Calculations on calcium magnesium selenide (CaMgSe2) (Cmcm) with r²SCAN+rVV10 yield a shortest Mg–Se distance of 2.53 Å and a shortest Ca–Se distance of 2.82 Å. Calculations on the 151Eu Mössbauer spectrum of EuZn5 (P6/mmm) with DFT-r2SCAN yield a Eu Mössbauer shift δ (w.r.t. EuF3) of -8.2 mm/s, a Eu Mössbauer quadrupole coupling constant e²qQ of -1.01 mm/s, an electric field gradient Vzz at Eu of -0.80 ×10²¹ V/m² and an asymmetry parameter η of the Eu EFG tensor of 0.39. Calculations on the 119Sn Mössbauer spectrum of Cr5SnSe8 (Cm) with DFT-r2SCAN yield a tin isomer shift referenced to SnO2 or CaSnO3 of 3.56 mm/s, a nuclear quadrupole splitting of Sn of -0.40 mm/s, an electric field gradient Vzz at Sn of 4.72 ×10²¹ V/m² and an asymmetry parameter η of the Sn EFG tensor of 0.24. With DFT-r2SCAN, we obtain for calcium hafnium tungsten nitride (Ca3Hf3WN8) (R-3m) a cohesive energy with SOC of 6.20 eV atom⁻¹.